{"formula": "NaLiMnO2", "sg": "P-4m2", "xc": "DFT (r2SCAN)", "formation energy [eV/atom]": -1.76}
{"formula": "TiSiAs", "sg": "I4/mmm", "xc": "DFT (r2SCAN)", "formation energy [eV/atom]": -0.58}
{"formula": "NaCrBrCl2", "sg": "Cc", "xc": "r2SCAN+rVV10", "formation energy [eV/atom]": -1.55}
{"formula": "CsTlF4", "sg": "I4/mcm", "xc": "DFT (r2SCAN)", "formation energy [eV/atom]": -2.38}